Computed values

With r2SCAN, we obtain for a calcium–lithium defect pair (Ca_Hf–Li_i) in m-hafnium oxide a binding energy E_b for Ca_Hf^{-2} + Li_i^{+1} → (Ca_Hf-Li_i)^{-1} (positive = bound) of 0.77 eV.
With r2SCAN with HSE06 band edges, we obtain for a hydrogen interstitial (H_i) in strontium orthogermanate (Fddd) (at the chemical potential limit most favorable to the defect) (remark: further charges may be stable) a defect formation energy with E_F halfway between the VBM and CBM of 0.67 eV.
Calculations on a rubidium self-interstitial (Rb_i) in Rb2Ag4S3 (C2/m) (at the chemical potential limit most favorable to the defect) with r2SCAN with HSE06 band edges yield a charge-state +1 formation energy (E_F at the VB maximum) of 1.52 eV and a charge-state 0 formation energy (E_F at the VB maximum) of 2.43 eV.
Calculations on a neutral oxygen monovacancy (V_O) in Sr2ZnGe2OS6 (P-421m) (O-rich) with r2SCAN yield a formation enthalpy of 3.68 eV.
Calculations on a gallium monovacancy (V_Ga) in chalcopyrite copper gallium diselenide with r2SCAN with HSE06 band edges (remark: further charges may be stable) yield an acceptor ionization energy (0/-1) of 0.03 eV, a transition level ε(0/-1) measured down from the CBM of 1.32 eV, a transition level ε(-1/-2) measured from the VBM of 0.33 eV, a transition level ε(-1/-2) measured down from the CBM of 1.02 eV, a transition level ε(-2/-3) measured from the VBM of 0.63 eV and a transition level ε(-2/-3) measured down from the CBM of 0.72 eV.
Calculations on a chemically disordered alloy of MoSe0.733Te1.267 (P63/mmc) with r2SCAN+rVV10 yield a ΔH_f of -0.46 eV per atom.
With r2SCAN with HSE06 band edges, we obtain for niobium-site chromium (Cr_Nb) in B-niobium pentoxide a transition level ε(+1/0) measured from the VBM of 1.81 eV, a donor ionization energy (+1/0) of 2.26 eV, an acceptor ionization energy (0/-1) of 2.25 eV, a transition level ε(0/-1) measured down from the CBM of 1.82 eV, a transition level ε(-1/-2) measured from the VBM of 2.28 eV and a transition level ε(-1/-2) measured down from the CBM of 1.79 eV.
Calculations on C on Sb's site in Hf2Pd2AlSb (I-42d) with HSE06 yield an acceptor ionization energy (0/-1) of 0.05 eV and a transition level ε(0/-1) measured down from the CBM of 0.64 eV.
With r2SCAN, we obtain for the (10-1) Hf6C5N surface (C2/m) (Hf6C5N termination above Hf6C5N) a vertical relaxation of surface hafnium (negative towards the centre of the slab) of -0.10 Å, a vertical relaxation of surface carbon (negative towards the centre of the slab) of -0.01 Å and a vertical relaxation of surface nitrogen (negative towards the centre of the slab) of -0.04 Å.
Calculations on an arsenic-on-tin antisite (As_Sn) in AgSnO(AsO4) (C2/c) with DD-RSH-CAM yield a transition level ε(+1/-1) measured from the VBM of 3.36 eV and a transition level ε(+1/-1) measured down from the CBM of 0.61 eV.
With r2SCAN with HSE06 band edges, we obtain for a tin monovacancy (V_Sn) in Hf3SnO8 (P2) a luminescence band width at 300 K for capture of an electron by the defect with charge -3 of 0.67 eV.
With HSE06, we obtain for the (110) Ba3InSe4Cl surface (I4/mcm) (a half-occupied layer of Ba2Cl2 termination above 2 Se, from the bulk band edges) an E_vac − E_VBM of 5.72 eV.
Calculations on an oxygen self-interstitial (O_i) in FrSc(SeO4)2 (P-3) with r2SCAN with HSE06 band edges yield a transition level ε(+2/+1) measured from the VBM of 0.48 eV, a transition level ε(+2/+1) measured down from the CBM of 5.73 eV, a transition level ε(+1/0) measured from the VBM of 1.25 eV, a donor ionization energy (+1/0) of 4.96 eV, a transition level ε(0/-2) measured from the VBM of 4.18 eV and a transition level ε(0/-2) measured down from the CBM of 2.04 eV.
Calculations on the (01-12) NiSnF6 surface (R-3) (a half-occupied layer of F termination above 2 F and NiSn, from the bulk band edges) with HSE06 yield a CBM depth below vacuum of 5.10 eV.
With r2SCAN with HSE06 band edges, we obtain for strontium-site neodymium (Nd_Sr) in Sr3B2S6 (C2/c) (8f site, fractional coordinates 0.16, 0.49, 0.59) (remark: further charges may be stable) a PL band width W(300 K) for hole capture by the 0 state of 0.34 eV.
With r2SCAN, we obtain for the (11-20) In6WO12 surface (R-3) (In termination above O, O, In and O) a γ_surf of 1.15 J m⁻².